Simulation summary

When Al(hfac)Cl2 adsorbed on Al/Cu-terminated η2-CuAl(001) (axes b < c < a) (hfac: hexafluoroacetylacetonate) is calculated with rev-vdW-DF2, the zero-point energy change on adsorption is -0.05 eV, the net Bader charge on the adsorbate is -2.14 e, the work function change on adsorption (one adsorbate per 1.48 nm²) is 0.97 eV and the highest harmonic wavenumber of the adsorbate is 3106 cm-1. We ran harmonic transition-state theory on rev-vdW-DF2 on the reaction Rh(CH2CHCH2)3* + O* → Rh(CH2CHCH2)2(CH2CHCH)* + OH* on Rh(111) precovered with 10.2 O per nm² (supercell area of 1.57 nm²) (remark: this method missed its lab check on clean surfaces' barriers; an adsorbed state may be short-lived; may be too fast, as any rise to the separated fragments isn't counted) and found that its log10 of the forward rate constant in s⁻¹ (200 °C, per site at unit coverages) is -3.6, its log10 of the forward rate constant in s⁻¹ (300 °C, per site at unit coverages) is -0.6 and its log10 of the forward rate constant in s⁻¹ (400 °C, per site at unit coverages) is 1.5. We ran RPBE on an isolated molybdenum adatom on the (111) surface of platinum subjected to 1.5% tensile biaxial strain (remark: not checked against measurements) and found that its hopping diffusion barrier in the easiest direction is 0.515 eV and its barrier for exchange with a surface atom is 0.665 eV. We ran rev-vdW-DF2 on an ordered monolayer of the carboxylic acid C9H18O2 (R-COOH → RCOO* + H*, R = octyl, H* on a surface anion) on clean AlN(10-10) surface (coverage 4.32 molecules nm⁻², 2 per surface cell) (remark: this kind of calculation missed its lab check; such tilts were far too large) and found that its mean tilt of the tails from the surface normal is 36 degrees. We ran HSE06 at r2SCAN's lattice on a B–P defect pair (B_Ga–P_N) in wurtzite gallium nitride (charge 0, Cs symmetry, local vibrational mode: the 2nd highest of 7) (remark: may lie within the host's longitudinal optical band) and found that its harmonic wavenumber is 771 cm-1. When a Ga atom (bonded to 4 O; 1.38 Å from the defect) at an O vacancy (charge +2; the missing O was bonded to 3 Ga; nearest metals Ga at 1.4 Å, Ga at 2.2 Å, Ga at 2.4 Å, Ga at 3.4 Å and Ga at 3.5 Å) in a-In-Ga-O (cation ratio In:Ga = 1:5) is calculated with DFT-r2SCAN (remark: such values missed their lab check; a learned potential made the glass; the structure isn't a minimum in HSE06; includes a lasting rearrangement of the glass), the quadrupole coupling C_Q of ⁷¹Ga is -14.6 MHz and the field-gradient asymmetry η is 0.32. We ran HSE06 on r2SCAN geometries on rhombohedral InGaZnO4 (R3m) with B substituting for 11.1% of the Zn (1.4×10²¹ dopants per cm³) (host crystal with unmixed Ga and Zn layers at its undoped r2SCAN lattice constants, regularly spaced neutral dopants on sites with mirror symmetry only, without spin-orbit effects) (remark: this method missed its lab check; another form is close in energy, and other methods may prefer it) and found that its rise of the absorption edge (undoped host with as many electrons in rigid bands) is 1.341 eV, its optical effective mass (undoped host with as many electrons in rigid bands) is 0.455 m_e and its unscreened plasma energy (undoped host with as many electrons in rigid bands) is 2.03 eV. We ran r2SCAN with half a core hole on an O atom (neighbours Ga at 1.83 Å (which has 4 O), Ga at 1.87 Å (5 O), Zn at 2.07 Å (5 O)) in a-Ga-Zn-O (cation ratio Ga:Zn = 5:1) (no defects, quench #2, broadening = 1 eV, energy calibrated to expt. ZnO peak) (remark: such values missed their lab check; a learned potential made the glass) and found that its onset of the O K-edge absorption (where the cross-section reaches 0.25 Mb) is 532.93 eV, its centroid of the O K-edge absorption (over 528 to 548 eV) is 539.05 eV, its peak energy of the O K-edge absorption (1st of 2 peaks) is 535.1 eV and its peak energy of the O K-edge absorption (2nd of 2 peaks) is 537.5 eV. When an In atom (bonded to 6 O; 2.70 Å from the defect) at interstitial H (charge -1; as a hydroxyl; nearest metals Ga at 2.4 Å, In at 2.7 Å, In at 2.8 Å, Ga at 2.8 Å and In at 3.0 Å) in amorphous In-Ga oxide (In:Ga = 2:1) is calculated with HSE06 on r2SCAN geometries (remark: such values missed their lab check, which had only other elements; a learned potential made the glass; it may ionize in a larger cell; metals trap two of the electrons, and in HSE06 such forms are almost never as stable as charge +1), the quadrupole coupling C_Q of ¹¹⁵In is 308 MHz. We ran DFT-r2SCAN on diffusion of the pair of substitutional Mg and a vacancy on Si sites along the (131) twin boundary in C54 TiSi2 (with a the shortest axis and c the longest) (remark: not checked against measurements) and found that its migration barrier (along [10-1]) is 1.66 eV, its migration barrier (in the plane, perpendicular to [10-1]) is 2.48 eV, its migration barrier in the easiest direction minus the bulk's is 0.56 eV and its migration barrier in the easiest direction minus the bulk's, plus the segregation energy is -1.22 eV. When a-Mo54N36O10 (melt-quench model) is calculated with DFT-PBEsol (remark: not fully relaxed; a learned potential made the glass), the shortest distance from O to the nearest O is 2.41 Å, the shortest distance from O to the nearest N is 2.40 Å, the shortest distance from O to the nearest Mo is 1.92 Å, the shortest distance from N to the nearest N is 2.47 Å, the shortest distance from N to the nearest Mo is 1.84 Å and the shortest distance from Mo to the nearest Mo is 2.39 Å. When an N atom (bonded to 2 C and Si, and to Mg of the surface) of intact adsorbed SiH3(NMe2) on clean MgO(100) (θ = 0.71 nm⁻²) is calculated with PBEsol ΔSCF on r2SCAN+rVV10 geometries (remark: not checked against measurements), the core-level N 1s binding-energy shift (relative to N bonded to 2 C and Si in gaseous SiH3(NMe2)) is -1.30 eV. When Al2O3/Al0.25Ga0.75N(0001) with N_O near the interface (4.7 Å into the amorphous Al2O3 from interface 1, the Ga face, (0001), of Al0.25Ga0.75N against Al2O3, at a site bonded to 3 Al, Fermi level at the VBM of Al0.25Ga0.75N, against N2 molecules and O2 molecules) is calculated with DFT-r2SCAN (remark: one site in one model; not checked against measurements), the formation energy (charge 0) is 5.18 eV and the formation energy (charge -1) is 6.01 eV. When N on O's site in anatase TiO2 (I41/amd) (net spin 1 μB at charge +2 and 0 μB at charge +1, in a metastable form at charge +2) is calculated with r2SCAN + one-dimensional multiphonon theory with HSE06 coupling (remark: one charge is never the lowest (negative U); other routes probably dominate; such values missed their lab check badly, and real capture can be far faster), the direct multiphonon capture cross-section at 300 K (electron capture at charge +2) is 6.3e-17 cm². We ran HISS on substitutional nitrogen on the oxygen site with additional hydrogen in the vicinity of the amorphous Al2O3/bixbyite In2O3(001) interface (in bixbyite In2O3, 2.5 Å from interface 1) (remark: one site in one model; the passivant doesn't stay bonded at the defect; includes a wider rearrangement of the stack; an unsure charge correction; its depth differs with its charge; the same calculation in HSE06 missed its lab check) and found that its transition level above valence band of bixbyite In2O3 (+6/+5) is 1.69 eV and its transition level above valence band of bixbyite In2O3 (+5/0) is 2.25 eV. We ran r2SCAN + transition-state theory on H interstitial in 10:1:1 (In:Ga:Zn) amorphous In-Ga-Zn oxide (177-atom model no. 6) (remark: a learned potential made the glass; not checked against measurements) and found that its ratio of the proton's diffusivity to the deuteron's (at 100 °C) is 1.9, its ratio of the proton's diffusivity to the deuteron's (at 200 °C) is 1.7 and its ratio of the proton's diffusivity to the deuteron's (at 300 °C) is 1.6.